Simulation summary

* Mg3P2 (space group P-3m1): PET-MAD-S 1.6 (machine-learned potential) bulk modulus 66 GPa
* zincblende Si0.5Ge0.5 (space group F-43m): GFN1-xTB (tight binding) bulk modulus 76 GPa
* NiHfO3 (space group R3c): SevenNet-l3i5 (machine-learned potential) bulk modulus 175 GPa
* trigonal EuSiSb2 (space group P3m1): SevenNet-l3i5 (machine-learned potential) (remark: doubtful: it relaxed to a cell whose proportions differ from the given one's by over 8%) bulk modulus 28 GPa
* cubic intermetallic LiRhAl2 (space group Fm-3m): PET-OMat-S (machine-learned potential) bulk modulus 118 GPa
* Cd2WMoO8 (space group P2): MACE-MPA-0 (machine-learned potential) bulk modulus 108 GPa
* trigonal Pb2GeSe3 (space group P-3m1): MACE-MPA-0 (machine-learned potential) bulk modulus 49 GPa
* elemental silicon-III: GFN1-xTB (tight binding) bulk modulus 71 GPa [measured: bulk modulus 117 GPa (Si-III (bc8), pressure derivative fixed at 5, compression)]
* tetragonal intermetallic Fe6PtNi (space group P4/mmm): SevenNet-0 (machine-learned potential) (remark: doubtful: it relaxed to a cell whose proportions differ from the given one's by over 8%) bulk modulus 264 GPa
* TaNbV3Mn (space group R3m): MACE-MPA-0 (machine-learned potential) bulk modulus 217 GPa
* orthorhombic intermetallic Ti2TaNi6Pt3 (space group Pmm2): PET-OMat-S (machine-learned potential) bulk modulus 211 GPa
* orthorhombic sodium palladium silicide NaPdSi2 (space group Cmcm): PET-OMat-S (machine-learned potential) bulk modulus 64 GPa
* monoclinic TiSiO4 (titanium orthosilicate) (space group P2): SevenNet-l3i5+D3(BJ) (machine-learned potential) bulk modulus 16 GPa
* tetragonal intermetallic Fe2PtNi5 (space group P4/mmm): EAM (force field) bulk modulus 174 GPa
* In4Sb3P (space group P-43m): DFT-PBEsol bulk modulus 48 GPa
* orthorhombic ordered Sc0.25In0.25Al0.5N (space group Aem2): PET-OMat-S (machine-learned potential) bulk modulus 154 GPa